Computed values

Q: What does r2SCAN+rVV10 give for one HF molecule in GeSe2 with an amorphous structure (at one cell's lowest site, centred 2.86 Å from the nearest atom of the undisturbed glass, closest contact H to Se 2.14 Å, at rest) (remark: a learned potential made the glass)?
A: The net Bader charge on the molecule is -0.12 e, the length of the intramolecular bond (r_intra) is 0.973 angstrom, the maximum atomic displacement of the glass is 0.20 angstrom and the deformation energy of the glass is 0.05 eV.